First-principles data

r²SCAN+rVV10 gives Bi2Cd3I12 (space group P622) a calculated density of 3.53 g cm⁻³, an energy relative to competing phases of 99 meV per atom and an E_coh per atom of 2.08 eV atom⁻¹.
r²SCAN+rVV10 predicts that Fr4Pd2Br5Cl3 (space group Pmm2) has a calculated density of 4.69 g cm⁻³ and an energy relative to competing phases of 21 meV per atom.
Measurements on Na2CO3 (C2/m) find a density of 2.53 g/cm³ (printed as specific gravity) and a cohesive energy of 2809.5 kJ/mol (enthalpy of atomisation at 298.15 K). r²SCAN predicts that natrite (Na2CO3) (spin-unpolarized) has a calculated density of 2.61 g cm⁻³ and an E_coh per atom of 4.92 eV atom⁻¹.
r²SCAN predicts that SmAg2In (space group Fm-3m) has a calculated density of 9.20 g cm⁻³, an energy relative to competing phases of -30 meV per atom and a Fermi-level density of states of 0.33 per eV per atom.